PBEsol at r2SCAN's lattice gives the O self-interstitial (O_{i}) in low quartz (SiO2) (charge +1, C1 symmetry, atom: the defect's O, with 1 O and 1 Si as neighbours) a highest local vibrational mode (LVM) frequency with only this atom allowed to move of 841 cm^-1.
r2SCAN meta-GGA gives a C–H defect pair (C_{O}–H_{i}) in hafnium zirconium oxide HfZrO4 [No. 7] (polar orthorhombic phase, Hf and Zr in alternate (001) planes, charge +3, at a 3-fold site of O, C1 symmetry, atom: the defect's H, with 1 C, 1 Zr and 1 Hf as neighbours) (remark: the structure may be metastable in r2SCAN) a highest local vibrational mode (LVM) frequency with only this atom allowed to move of 2913 cm^-1, a second-highest vibrational wavenumber from the single-atom partial Hessian (all other atoms frozen) of 1338 cm^-1 and a lowest vibrational wavenumber from the single-atom partial Hessian (all other atoms frozen) of 1066 cm^-1.
RPBE at r2SCAN's lattice predicts that F on C's site next to a vacancy of Si in 4H-SiC [P63mc] (4H polytype, charge -3, C1 symmetry, atom: the defect's F, with 1 Si as neighbours) has a highest local vibrational mode (LVM) frequency with only this atom allowed to move of 585 cm^-1.
r2SCAN meta-GGA predicts that an O–H defect pair (O_{F}–H_{i}) in cubic CaF2 (charge 0, C3v symmetry, atom: the defect's O, with 1 H, 4 Ca and 6 F as neighbours) has a highest local vibrational mode (LVM) frequency with only this atom allowed to move of 963 cm^-1, a second-highest vibrational wavenumber from the single-atom partial Hessian (all other atoms frozen) of 327 cm^-1 and a lowest vibrational wavenumber from the single-atom partial Hessian (all other atoms frozen) of 325 cm^-1.